First-principles data

tetragonal Cr5Al (P4/mmm)
functional: r2SCAN meta-GGA
remark: doubtful
cell volume per atom: 13 A^3/atom

monoclinic La3LuO6 (Cm)
functional: DFT (PBEsol)
average electronic part of the relative permittivity: 4.834
zero-frequency electronic refractive index (directional average): 2.199

orthorhombic BaIn (Cmcm), (001) surface plane, 8.2 Å thick film
functional: r2SCAN meta-GGA
WF: 2.6 eV

FeCo3Ni2 (P3m1), (11-20) surface, 4.9 Å film
functional: EAM (force field)
specific surface energy: 2.1 J m⁻²

orthorhombic Ni4Al (Imma)
functional: DFT-LDA
remark: doubtful: it includes the strain energy of another functional's geometry
formation energy from the elements: -0.3 eV/atom

orthorhombic GeS (Amm2), Sn substituting for Ge (SnGe) (4-fold site), sublattice concentration 1/12
functional: HSE06 hybrid DFT
DOS within ~0.4 eV of EF: 0.041 states/eV per atom

SnSi11 (Pm), neutral Si vacancy (site 7 of 11), 24-atom cell
functional: DFT (PBEsol)
average outward movement of the atoms coordinating the defect site: -0.583 Å
maximum displacement of a host atom from its unrelaxed position: 2.100 Å

triclinic Hf2Zr2S3Se5 (P1), neutral native Zr interstitial (Zr_i), supercell size: 48 atoms, reference: pure elements
functional: MS0
remark: doubtful: it includes the strain energy of another functional's geometry
formation energy E_f: -1.5 eV